DFT results

crystal, space group, case, method, remark, vacuum work function [eV]
RhPd, -, "thin film exposing the (0001) face, ~9 Å thick ({0001} of the parent hexagonal lattice), outermost Pd replaced by Li", rVV10, -, 3.66
Ni4Au2Si7(001) surface, "C2/m, No. 12", 22.4 Å thick film, r²SCAN+SOC, -, 4.93
NbAu2(001) surface, "Cmcm, No. 63", 4.8 Å thick film, DFT (PBEsol), -, 4.79
SrCaPtAu(110) surface, "F-43m, No. 216", 5.1 Å thick film, DFT-LDA, doubtful, 2.75
W4Mo5(110) surface, "I4/mmm, No. 139", 6.7 Å thick film, DFT (PBEsol), -, 4.84
Mg2Ga(10-11) surface, "P6_3/mmc, No. 194", 10.6 Å thick film, PBEsol+D3(BJ), -, 3.88
Ir4Ni(100) surface, "I4/m, No. 87", 11.9 Å thick film, vdW-DF-cx, -, 5.17
CoCu2Al4(100) surface, "C2/m, No. 12", 12.5 Å thick film, r2SCAN meta-GGA, -, 4.19
Ti3VFe4(110) surface, "P4/mmm, No. 123", 8.2 Å thick film, r2SCAN meta-GGA, doubtful, 4.45
Ti2PtSi2(100) surface, "P4/mbm, No. 127", 6.2 Å thick film, r2SCAN meta-GGA, -, 3.98
Ag3Sn, P63/mmc, "(0001) surface, 7.1 Å film", r2SCAN meta-GGA, "doubtful: the k-mesh, or the interpolation on it, may be too coarse", 4.47
Mg4NiCu(101) surface, "P4/mcc, No. 124", 4.0 Å thick film, TM, -, 3.53